At the r2SCAN level, Zn2HgGe3As6 (C2) (remark: without LO-TO splitting) shows a highest zone-center phonon frequency of 277 cm-1.
At the PET-OMAD-S (machine-learned potential) level, AuGeAs2 (C2/m) shows a lowest optical phonon at the zone centre (negative if imaginary) of 57.30 cm⁻¹.